Computed values

G0W0 with the Bethe-Salpeter equation (from r²SCAN) run on Zr24Sn7RuO64 (P-43m) finished: calculated optical band gap (G0W0-BSE) = 1.71 eV, calculated exciton binding energy E_b accounted for in the optical band gap = 1.89 eV
PBEsol run on SrY9Ga2S8(101) surface (P2/m) finished: electron work function = 2.5 eV
r2SCAN run on TaMoAu (C2/m) finished: theoretical density = 15.48 g/cm^3, decomposition energy (negative if stable) = 87 meV atom⁻¹, E_coh per atom = 5.73 eV per atom, DOS(E_F) = 0.45 per eV per atom
r2SCAN run on Ho5Th3Os2Al2 (F-43m) finished: bulk modulus K = 75 GPa
HSE06 run on Ca9In10Ge12O48 (F222) finished: calculated energy band gap = 3.9 eV
r2SCAN run on Ti8B4C5 (Pmmm), no spin finished: theoretical density = 4.72 g/cm^3, E_coh per atom = 6.87 eV per atom, DOS(E_F) = 0.179 per eV per atom
r²SCAN+rVV10 run on reedmergnerite (NaSi3BO8) finished: formation energy from the elements = -2.9 eV per atom
the study of a defect (r²SCAN, against HSE06's band edges) run on Sc2O2S (P21/m), Cr_{Sc} finished: formation energy of the defect with the Fermi level at mid-gap, under growth conditions that favour it = 1.28 eV